DFT results

Within SevenNet-l3i5 (machine-learned potential), cubic Ho3LaN4 (space group Pm-3m) is found to have a ΔHf of -1.61 eV per atom.
rock-salt TiN (space group Fm-3m) was studied in DFT-PBEsol, where its ΔHf equals -1.96 eV per atom. Measurements on TiN (Fm-3m) find a formation enthalpy of -80 kcal/mol (298 K).
tetragonal As3Au (space group P4/mmm) was studied in optB88-vdW (remark: doubtful: it includes the strain energy of another functional's geometry), where its ΔHf equals 0.13 eV per atom.
Within revPBE, hexagonal PRuTi (space group P-62m) is found to have a ΔHf of -0.99 eV per atom.
cubic Ba3S6W (space group Fm-3m) was studied in PET-OMat-S (machine-learned potential), where its ΔHf equals -1.23 eV per atom.
Within MACE-MPA-0 (machine-learned potential), CoIr (space group P-3m1) is found to have a ΔHf of 0.06 eV per atom.
InGa2Al3As6 (space group P31m) was studied in PBE+D3, where its ΔHf equals -0.39 eV per atom.
Within PET-OMAD-S (machine-learned potential), W2Mo (space group P-3m1) is found to have a ΔHf of 0.00 eV per atom.
Within DFT-PBEsol, trigonal CCdOSi (space group P3m1) is found to have a ΔHf of 0.27 eV per atom.
cubic AgLiO (space group F-43m) was studied in DFT-PBEsol, where its ΔHf equals -0.68 eV per atom.
cubic MoTi (space group Pm-3m) was studied in DFT-PBEsol, where its ΔHf equals -0.05 eV per atom.
Within SevenNet-0+D3(BJ) (machine-learned potential), trigonal BaGe2MgO8Sr2 (space group P-3m1) is found to have a ΔHf of -2.61 eV per atom.
Within DFT (LDA), tetragonal GeSc2Te4 (space group I-4m2) is found to have a ΔHf of -0.85 eV per atom.
wurtzite HgTe (space group P63mc) (relaxed from Cmc2_1) was studied in DFT-PBEsol, where its ΔHf equals -0.14 eV per atom. When HgTe (F-43m) is measured, the formation enthalpy is -7.6 kcal/mol (298 K).
orthorhombic AgNb (space group Cmmm) was studied in DFT-PBEsol, where its ΔHf equals 0.22 eV per atom.
Within PET-MAD-S 1.6 (machine-learned potential), orthorhombic ordered Sc0.875In0.125N (space group Cmmm) is found to have a ΔHf of -1.94 eV per atom.
Within PBE+D3(BJ), monoclinic PtS2Se2Ti (space group P2/m) is found to have a ΔHf of -0.75 eV per atom.
GdFe2Ga9 (space group P6/mmm) was studied in PBE+U, where its ΔHf equals -0.22 eV per atom.
rhombohedral Si2TaV (space group R-3m) was studied in DFT-PBE, where its ΔHf equals -0.02 eV per atom.
Within DFT (LDA), tetragonal AlGePr (space group I41md) is found to have a ΔHf of -0.57 eV per atom.
Within DFT-PBE, cubic MgNiY4 (space group F-43m) is found to have a ΔHf of -0.21 eV per atom.
Within DFT-r2SCAN, hexagonal ClMg2P (space group P-6m2) is found to have a ΔHf of -1.12 eV per atom.
CoIrGeSi (space group Pmm2) was studied in MS2 (remark: doubtful: it includes the strain energy of another functional's geometry), where its ΔHf equals -0.21 eV per atom.
trigonal AsMnPPb (space group P3m1) was studied in MACE-MPA-0 (machine-learned potential), where its ΔHf equals 0.11 eV per atom.